DFT results

Formula & Space group & Functional & Magnitude of the Pu spin magnetic moment with spin-orbit coupling [Bohr magnetons] & Total m_s (with SOC) [μB per formula unit] \\
\hline
La2CuPuS5 & Cmc21 & r2SCAN & 4.45 & 4.80 \\